DFT results

According to r2SCAN+rVV10, tetragonal (P4mm) BaTiO₃(001) sandwiched between RuO₂-terminated SrRuO₃(001) electrodes under short-circuit conditions (17 cation planes thick, ending in BaO, cubic perovskite SrRuO3 strained to fit the film, abrupt single-domain model, planes counted from the interface that the polarization points away from) (remark: not checked against measurements) has an average Bader charge of the cations in cation plane 7 of 1.56 e, an average Bader charge of the cations in cation plane 8 of 2.30 e, an average Bader charge of the cations in cation plane 9 of 1.56 e, an average Bader charge of the cations in cation plane 10 of 2.30 e, an average Bader charge of the cations in cation plane 11 of 1.56 e and an average Bader charge of the cations in cation plane 12 of 2.30 e.

At the r2SCAN+rVV10 level, the reaction C5H13O2Si* → C3H7* + C2H6O2Si* at a full inhibitor layer of trimethoxy(propyl)silane (bound by Si(nPr)(OMe)3 → SiC5H13O2* + CH2O* + ½ H2; 2.0 per nm²) on clean (110) facet of Mo (1.54 nm² of surface per supercell) (remark: this method missed its lab check on layers' densities and losses; other bonds change too; the products may lie far above their lowest places) shows an energy change of reaction, with the products still adsorbed of 0.28 eV.

According to RPBE ΔSCF on r2SCAN+rVV10 geometries, a C atom (bonded to 3 H and Si; one of 3 alike) of intact adsorbed SiMe3(NEt2) on uncovered (0001) face of ruthenium (θ = 0.99 nm⁻²) (remark: its lab check passed, but had no case like this; the hole is probably overscreened in this small cell; a charge-transfer final state, so the main line may lie higher) has a C 1s core-level binding energy (CLBE, Fermi-level reference, aligned to one measured peak) of 285.02 eV.

At the DLPNO-CCSD(T)/CBS//B3LYP-D4 plus ωB97M-V/SMD solvation level, the aqueous cleavage of the Si-N bond of Si(OH)2-NH in the ring Si(OH)2NH(SiH2NH) (a cluster model of silicon nitride) by F⁻ (with 3 extra explicit water molecules and 1 M etchant, via an associative route) (remark: this method missed its lab check; ωB97M-V's Si-N barriers are far below those from measured etch rates) shows a Gibbs free energy barrier at 25 °C (largest rise from the reactants or any preceding minimum) of 38.8 kJ/mol and a log10 of the Eyring rate constant per bond (s⁻¹) at 25 °C and 1 M etchant of 6.0.

According to B2GP-PLYP-D3(BJ)//ωB97X-D3(BJ), the gas-phase dissociative electron attachment e⁻ + Al(nBu)Cl2 → AlCl2⁻ + nBu (remark: not checked against measurements) has a 0 K thermochemical threshold energy of 1.11 eV.

According to r2SCAN-D4//ωB97X-D3(BJ), gaseous InCl3(thf) (name: trichloro(tetrahydrofuran)indium) (remark: not checked against measurements) has an IP_vert of 9.99 eV, an adiabatic IP of 9.70 eV, a VEA of 0.27 eV, an AEA to a weakly bound anionic complex of fragments of 1.65 eV and a vertical detachment energy (VDE) of the anion as a loosely bound fragment complex of 3.65 eV.

According to PBEsol on r2SCAN geometries, Ir on Rh's site at the top of the slip by 1/6[11-2] on (111) in Rh [Fm3̄m] (remark: not checked against measurements) has a ΔE_seg (site adjacent to the fault plane, nearest position, negative = segregation favored) of 0.051 eV and a segregation energy at the lowest-energy site near the fault (negative = bound) of -0.012 eV.

According to DFT (PBEsol), the asymmetric 48.2° grain boundary (5 -7 1)/(-1 -1 1) (Σ15) in L12 Al3Li (remark: not checked against measurements) has a grain boundary energy of 0.54 J m-2.